Calculated properties

With transition-state theory on rev-vdW-DF2//r2SCAN+rVV10, we obtain for the reaction HfCp(NMe2)3 → Hf(C5H5)(NMe2)2* + NMe2* (HfCp(NMe2)3 = (cyclopentadienyl)tris(dimethylamido)hafnium) at a full inhibitor layer of 1-octanethiol (bound by OctSH → C8H17S* + ½ H2; 5.7 per nm²) on bare Ru(0001) (1.57 nm² cell, gas at 10 Pa) (remark: not checked against measurements; a structure isn't fully relaxed; a surface atom is drawn up, over an unknown barrier; from a constrained structure, not a true saddle; the inhibitors move aside, over an unknown barrier; with estimated vibrations) a log10 of the rate constant of the reaction from the adsorbed state in s⁻¹ (250 °C) of -68.6.
With transition-state theory on rev-vdW-DF2//r2SCAN+rVV10, we obtain for the reaction AlHMe2 → C2H6Al* + H* (by C-H scission, on the surface's metal atoms; AlHMe2 = hydridodimethylaluminium) at a full inhibitor layer of aniline (bound by aniline → C6H6N* + ½ H2; 4.5 per nm²), less one molecule per cell, on bare TiN(100) (1.78 nm² cell, gas at 10 Pa) (remark: not checked against measurements; with estimated vibrations) a log10 of the rate constant of the reaction from the adsorbed state in s⁻¹ (250 °C) of -9.0.
Calculations on the reaction [C6H12BO2]* + MoCl5 → Cl* + [C6H12BO2]MoCl4* at a full inhibitor layer of pinacolborane (bound by HBpin → BC6H12O2* + ½ H2; 2.7 per nm²) on clean tungsten (110) surface (at a gas pressure of 10 Pa, in a 1.48 nm² simulation cell) with transition-state theory on rev-vdW-DF2//r2SCAN+rVV10 (remark: not checked against measurements; each molecule is taken to wait as the bound ion; from a constrained structure, not a true saddle; the adsorbed precursor is ionized, so this holds only at about one per cell; the top may be a constrained point on the way into the layer; the top may be too high; with estimated vibrations) yield a log10 of the rate constant of the reaction from the adsorbed state in s⁻¹ (400 °C) of -4.4.
With transition-state theory on HSE06-D3(BJ)//r2SCAN+rVV10, we obtain for the reaction MoCl5 → MoCl4* + Cl* (opening one of the surface's Si-O bonds) on α-cristobalite SiO2(101) with 4.9 Cl per nm² (1.63 nm² cell, gas at 10 Pa) (remark: r2SCAN+rVV10 missed its lab check on sticking probabilities; a lower path may exist; with estimated vibrations) a log10 of the rate constant of the reaction from the adsorbed state in s⁻¹ (250 °C) of -19.9.
With transition-state theory on optB88-vdW//r2SCAN+rVV10, we obtain for the reaction Si-H* + SnCl4 → Si-SnCl3* + HCl on 2×1-reconstructed Si(100) with both atoms of each dimer terminated by one H apiece (at a gas pressure of 10 Pa, in a 1.18 nm² simulation cell) (remark: r2SCAN+rVV10 missed its lab check on sticking probabilities; an approximate top, which may be no true saddle) a log10 of the rate constant of the reaction from the adsorbed state in s⁻¹ (250 °C) of 2.6.
With transition-state theory on optB88-vdW//r2SCAN+rVV10, we obtain for the reaction MoO2Br* + H2 → MoHOBr(OH)* on a-WO3 (4.1 OH nm⁻²), modelling the native oxide of tungsten, bearing the surface product of O-H* + MoO2Br2 → O-MoO2Br* + HBr (at a gas pressure of 10 Pa, in a 1.46 nm² simulation cell) (remark: not checked against measurements; one patch of a glass that a learned potential made; with estimated vibrations) a log10 of the rate constant of the reaction from the adsorbed state in s⁻¹ (250 °C) of -4.3.
Calculations on the reaction [C2H4S2]H* + HfCl4 → [C2H4S2]HfCl3* + HCl at a full inhibitor layer of 1,2-ethanedithiol (bound by ethanedithiol + OH* → C2H5S2* + H2O; 3.3 per nm²), less one molecule per cell, on amorphous HfO2 with 6.7 OH per nm² (1.19 nm² cell, gas at 10 Pa) with transition-state theory on ωB97M-V//r2SCAN+rVV10 (remark: not checked against measurements; one patch of a glass that a learned potential made; with estimated vibrations) yield a log10 of the rate constant of the reaction from the adsorbed state in s⁻¹ (250 °C) of 0.0.
Calculations on the reaction MoO2Cl2 → MoOCl2* + O* at a full inhibitor layer of methanesulfonic acid (bound by MeSO3H → CH3SO3* + ½ H2; 5.9 per nm²) on clean molybdenum (110) surface (at a gas pressure of 10 Pa, in a 1.54 nm² simulation cell) with transition-state theory on optB88-vdW//r2SCAN+rVV10 (remark: not checked against measurements; an inhibitor lifts off the surface, over an unknown barrier; from a constrained structure, not a true saddle; includes a rearrangement of the surface; the inhibitors move aside, over an unknown barrier; the top may be a constrained point on the way into the layer; with estimated vibrations) yield a log10 of the rate constant of the reaction from the adsorbed state in s⁻¹ (400 °C) of 1.8 and a log10 of the reverse rate constant in s⁻¹ (400 °C) of 6.0.
Calculations on the reaction Si3H8 → SiH(SiH3)2* + H* (with one of the surface's OH pulled off it and onto the Si in the product's settled form, so that the unit has no bond to the surface) on amorphous Al2O3 with 7.2×10¹⁴ OH/cm² (at a gas pressure of 10 Pa, in a 1.11 nm² simulation cell) with transition-state theory on ωB97M-V//r2SCAN+rVV10 (remark: r2SCAN+rVV10 missed its lab check on sticking probabilities; a higher saddle may lie on the way; includes a surface proton's move; one patch of a glass that a learned potential made; the slab has a lower form; with estimated vibrations) yield a log10 of the rate constant of the reaction from the adsorbed state in s⁻¹ (250 °C) of -3.9.
With transition-state theory on rev-vdW-DF2//r2SCAN+rVV10, we obtain for the reaction O-[C6H11]* + HfCl4 → O-HfCl3* + [C6H11]Cl at a full inhibitor layer of 3-hexyne (bound by hexyne + H* → C6H11*; 2.8 per nm²) on wurtzite CoO(0001) with 5.7 bridging OH per nm² (a model of cobalt's native oxide) (1.40 nm² cell, gas at 10 Pa) (remark: not checked against measurements; from a constrained structure, not a true saddle; this method nearly closes the oxide's gap; with estimated vibrations) a log10 of the rate constant of the reaction from the adsorbed state in s⁻¹ (250 °C) of -16.2.
With transition-state theory on rev-vdW-DF2//r2SCAN+rVV10, we obtain for the reaction [C6H5N]H* + Hf(NMe2)4 → [C6H5N]Hf(NMe2)3* + HNMe2 (Hf(NMe2)4 = tetrakis(dimethylamido)hafnium) at a full inhibitor layer of aniline (bound by aniline → C6H6N* + ½ H2; 3.7 per nm²) on bare Cu(110) (1.08 nm² cell, gas at 10 Pa) (remark: not checked against measurements; a lower path may exist; an unconfirmed saddle; with estimated vibrations) a log10 of the rate constant of the reaction from the adsorbed state in s⁻¹ (250 °C) of -7.8.
With transition-state theory on rev-vdW-DF2//r2SCAN+rVV10, we obtain for the reaction Si-H* + MoO2Cl2 → Si-Cl* + MoHO2Cl on H-terminated Si0.5Ge0.5(100)-(2×1) (one H per dimer atom) (at a gas pressure of 10 Pa, in a 1.22 nm² simulation cell) (remark: this method missed its lab check on sticking probabilities; one random arrangement of the alloy; with estimated vibrations) a log10 of the rate constant of the reaction from the adsorbed state in s⁻¹ (250 °C) of 4.0.
With transition-state theory on rev-vdW-DF2//r2SCAN+rVV10, we obtain for the reaction [C6H6N]* + Ta(NMe2)5 → NMe2* + [C6H6N]Ta(NMe2)4* (Ta(NMe2)5 = pentakis(dimethylamido)tantalum) at a full inhibitor layer of aniline (bound by aniline → C6H6N* + ½ H2; 3.9 per nm²) on bare cubic TaN(100), distorted (1.54 nm² cell, gas at 10 Pa) (remark: not checked against measurements; from a constrained structure, not a true saddle; its electronic state is in doubt; the ideal slab's distortion is peculiar to this cell; with estimated vibrations) a log10 of the rate constant of the reaction from the adsorbed state in s⁻¹ (250 °C) of -66.2.
Calculations on the reaction N-H* + Hf(NMe2)4 → N-Hf(NMe2)3* + HNMe2 (Hf(NMe2)4 = tetrakis(dimethylamido)hafnium) at a full inhibitor layer of (3-aminopropyl)triethoxysilane (bound by APTES → SiC9H22NO3* + H*; 1.7 per nm²) on amorphous Si3N4 surface with 4.3 NH2 nm⁻² and 4.3 NH nm⁻² (at a gas pressure of 10 Pa, in a 1.16 nm² simulation cell) with transition-state theory on ωB97M-V//r2SCAN+rVV10 (remark: not checked against measurements; an unconfirmed saddle; its edge-sharing tetrahedra may be unusually reactive; one patch of a glass that a learned potential made; the reference layer relaxed to a lower form; the slab has a lower form; with estimated vibrations) yield a log10 of the rate constant of the reaction from the adsorbed state in s⁻¹ (250 °C) of 4.4.